Calculated properties

Crystal & Space group & Functional & Reflectance trough wavelength [nm] & Reflectance at the local minimum of the reflection spectrum [%] \\
\hline
orthorhombic Ru1 Ti1 V2 & Immm & r2SCAN & 400 & 58 \\
hexagonal Al6 Ba4 Sr1 & P$\bar{6}$m2 & r2SCAN & 460 & 46 \\
hexagonal Dy1 In1 Pd1 & P$\bar{6}$2m & r2SCAN & 400 & 43 \\
rhombohedral Ga12 Pd6 Sr1 & R$\bar{3}$m & r2SCAN & 740 & 62 \\
monoclinic Ag4 Se2 Te3 & C2/m & r²SCAN+rVV10 & 420 & 33 \\
hexagonal Ge2 In3 Pd1 Sc3 & P$\bar{6}$2m & r2SCAN & 550 & 49 \\
orthorhombic Ho1 Zn3 & Pnma & r2SCAN & 480 & 53 \\
tetragonal Ca2 Mg1 & P4/mmm & r2SCAN & 470 & 53 \\
tetragonal Al1 Hf2 In1 Ni2 Pd2 & P$\bar{4}$m2 & r2SCAN & 500 & 38 \\
rhombohedral Au2 In1 Mg4 & R$\bar{3}$m & r2SCAN & 690 & 70 \\
tetragonal Ag1 Au2 La3 & P4/mmm & r2SCAN & 670 & 54 \\
tetragonal Rh1 Sn2 & I4/mcm & r2SCAN & 460 & 46 \\